{"formula": "Sc4ZrZn5", "sg": "P4/mmm", "xc": "HSE12s", "N(E) within ~0.2 eV of E_F [states/eV per atom]": 0.552}
{"formula": "MoPt5Cu4", "sg": "P4/mmm", "case": "-1% biaxial strain in the (001) plane", "xc": "DFT-r2SCAN", "lattice parameter a [Å]": 2.737, "unit-cell edge length c [Å]": 18.37, "D_calc [g/cm^3]": 15.99, "mean NN distance [Å]": 2.655, "shortest Mo–neighbor distance in the first coordination shell [Å]": 2.737, "longest Mo bond length in the first coordination shell [Å]": 2.739}